Computed values

Formula, Theory, Remark, Energy of the substitutional Th above the most stable state of Th there [eV], Energy of the pair of substitutional Th and a vacancy on Ir sites above the most stable state of Th there [eV]
Th diffusion in fcc Ir (bulk), r²SCAN, this method missed its lab check, 0.00, 0.45